{"compound": "4H-CSi", "system": "point defect Mn(Si), 4H polytype, charge -2, spin 5/2, on the hexagonal site of Si, about C3v symmetry, nucleus: Si with 4 C at 1.82 to 1.90 Å, 3.08 Å from the atom with the most spin, mean of 3 alike", "method": "DD-PBE0 on HSE06 geometries", "remark": "the isotropic part lacks core polarization", "²⁹Si a_iso [MHz]": -5.12, "anisotropic part b of the silicon-29 hyperfine interaction (where A∥ = a + 2b) [MHz]": -0.47}